First-principles data

Task: estimate the PBE result for the tantalum tungsten carbide Ta₅WC₆ (Cmmm) (under uniaxial strain of -1% in the [001] direction).
Answer: DOS within ~0.4 eV of EF 0.345 states/eV per atom and uniaxial stress (tension positive) -8.179 GPa

Q: What does PBE+D3 give for AlB₅N₄P₂ (P3m1)?
A: The DOS within ~0.4 eV of EF is 0.118 states/eV per atom.

Task: estimate the AM05 result for the hafnium zirconium niobium oxide Hf₂ZrNbO₈ (Pmm2) (remark: doubtful).
Answer: DOS within ~0.4 eV of EF 0.253 states/eV per atom

Task: estimate the PBE result for NbVO4 (Pmn21) (+0.75% uniaxial strain along [010]).
Answer: DOS within ~0.4 eV of EF 0.435 states/eV per atom, spin polarisation of the electronic states near the Fermi level 69.06 % and largest local spin magnetic moment μ_spin 1.665 Bohr magnetons

Task: estimate the PBEsol result for MnFeNi₂ intermetallic (Imm2) ((100) plane strained biaxially by -0.5%).
Answer: DOS within ~0.4 eV of EF 1.361 states/eV per atom, largest local spin magnetic moment μ_spin 2.232 Bohr magnetons, strain energy per atom 0.438 meV atom⁻¹ and average of the two in-plane principal stresses (tension taken as positive) -1.331 GPa

Q: What does rev-vdW-DF2 give for Sn₂Si₆C₅Ge₃ (P3m1) (+1.5% [11̄00]/[0001] shear strain)?
A: The DOS within ~0.4 eV of EF is 0.170 states/eV per atom, the strain energy per atom is 0.121 meV atom⁻¹ and the shear stress is 0.159 GPa.

Task: estimate the r2SCAN result for the ruthenium molybdenum silicide Ru₆MoSi₆ (P6/mmm) (at the lattice parameters of Ni₆MoSi₆).
Answer: DOS within ~0.4 eV of EF 0.609 states/eV per atom

Task: estimate the PBE+D3(BJ) result for the tungsten rhenium sulfide W₃ReS₈ (Pmm2).
Answer: DOS within ~0.4 eV of EF 0.223 states/eV per atom

Q: What does GFN1-xTB (tight binding) give for NbSi₅C₆ (P3m1)?
A: The DOS within ~0.4 eV of EF is 0.296 states/eV per atom, the GH is 100.1 GPa, the Young's modulus E in the Hill approximation is 253.8 GPa, the elastic stiffness c11 is 347.3 GPa, the elastic stiffness c12 is 120.4 GPa and the elastic stiffness c13 is 83.48 GPa.

Q: What does PBEsol+SOC give for La3Pt3Sb4 (I-43d) (on the lattice of La3Pt3Bi4)?
A: The DOS within ~0.4 eV of EF is 0.809 states/eV per atom.

Q: What does AM05 give for NaVPO₅ (C2/c) (spin-polarized, FM)?
A: The DOS within ~0.4 eV of EF is 0.248 states/eV per atom, the spin polarisation of the electronic states near the Fermi level is 97.22 % and the largest local spin magnetic moment μ_spin is 0.990 Bohr magnetons.

Task: estimate the LDA result for CsCl-type MnZn.
Answer: DOS within ~0.4 eV of EF 0.768 states/eV per atom and largest local spin magnetic moment μ_spin 2.772 Bohr magnetons
As measured, Mn0.50Zn0.50 (alloy, β1, CsCl type, Pm-3m) has an ordered moment of 3.4 μB (for Mn, canted, total Mn moment, neutron diffraction).

Q: What does PBEsol give for RuCo intermetallic (P3m1) (remark: doubtful)?
A: The DOS within ~0.4 eV of EF is 1.163 states/eV per atom.

Q: What does PBE give for W₆AlSiC₄ (P6̄m2) (under uniaxial strain of -1% in the [11̄00] direction)?
A: The DOS within ~0.4 eV of EF is 0.610 states/eV per atom.

Q: What does LDA give for MoFeNi₂ intermetallic (Pmmm)?
A: The DOS within ~0.4 eV of EF is 1.051 states/eV per atom and the largest local spin magnetic moment μ_spin is 2.013 Bohr magnetons.

Task: estimate the PBE+D3(BJ) result for the molybdenum rhenium sulfide Mo₃ReS₈ (Pmm2) (+1% strain along [100], no Poisson relaxation).
Answer: DOS within ~0.4 eV of EF 0.251 states/eV per atom, strain energy per atom 0.845 meV atom⁻¹ and uniaxial stress (tension positive) 1.808 GPa